Computed values

a-InGaZnO4 at a low density of 5.24 g/cm³, O atom (bonded to 2 In and 1 Zn; 3.06 Å from the defect) at interstitial H (charge -1; as H on metal; nearest metals Ga at 1.6 Å, In at 2.7 Å, Ga at 2.7 Å, Ga at 2.9 Å and Zn at 2.9 Å)
functional: r²SCAN
remark: such values missed their lab check; a learned potential made the glass; usually not the lowest form at this charge
quadrupole coupling C_Q of ¹⁷O: 4.31 MHz
field-gradient asymmetry η: 0.62

the aqueous equilibrium [VO2(H2O)4]⁺ + C2H5NO2 ⇌ [VO(C2H5NO2)(OH)2(H2O)2]⁺ + H2O, ligand, in any protonation state: glycinate
functional: LC-ωPBE-D3(BJ)/SMD//B3LYP-D4 with no outer waters
remark: not checked against measurements, and ωB97M-V/SMD's mean absolute error on binding constants is 8.1 log units
log10 of the equilibrium constant at 25 °C: 5.0